First-principles data

PBEsol gives the surface step with line direction [1̄21̄0] on the (101̄0) plane of cobalt metal (P6₃/mmc) (vicinal surface: (202̄1), unreconstructed, step height: one layer, terrace width: 7.9 Å, terrace termination: short d_12, edge termination: lowest PBEsol energy, min. CN: 8 (Co), reported site: Co with CN 10, r_cut = 2.92 Å) a displacement Δz from the ideal bulk site along the outward normal of the vicinal surface of 0.04 angstrom, a mean bond strain with respect to the bulk crystal of -0.1 %, a centroid of the occupied d-projected DOS with respect to E_F of -2.10 eV and an on-site magnetic moment m of 1.66 μB.